* C8H6BrCl3O (P-1): r2SCAN+rVV10 electron effective mass 3.10 m0
* K3Sc2US6 (C2/m): r2SCAN electron effective mass 0.71 m0
* Rb2HgCdCl6 (I4/m): r2SCAN+rVV10 electron effective mass 0.36 m0
* Li6Si2O7 (P-42_1m): r2SCAN electron effective mass 0.66 m0
* C5H4ClNO2 (P2_1/c): r2SCAN+rVV10 electron effective mass 5.00 m0
* CaAgSb (P6_3mc): r2SCAN+rVV10 electron effective mass 0.37 m0
* Ag6SeSF2 (P1): r2SCAN electron effective mass 0.42 m0
* scheelite-type KOsO4: r2SCAN electron effective mass 5.70 m0
* MgAu2O4 (I4_1/a): r2SCAN electron effective mass 3.90 m0
* Ca2CrNbO6 (Fm-3m): r2SCAN+U electron effective mass 0.68 m0
* BeGa2I4 (Cm): r2SCAN+rVV10 electron effective mass 0.68 m0
* Pb2IrF8 (C2/m): r2SCAN electron effective mass 22.00 m0